{"formula": "α-cristobalite SiO2(101) with 4.9 single silanols per nm²", "case": "N atom (in C6H20InN3; bonded to 2 C and In; accepting an H bond from O) of reacted In(NMe2)3 (turned into C6H20InN3 (with H2 from the slab, on O)), coverage 0.61 per nm²", "xc": "HSE06 ΔSCF on r²SCAN+rVV10 geometries", "remark": "not checked against measurements; other products may be lower", "core-level N 1s binding-energy shift (relative to N bonded to 2 C and In in gaseous In(NMe2)3) [eV]": 0.88}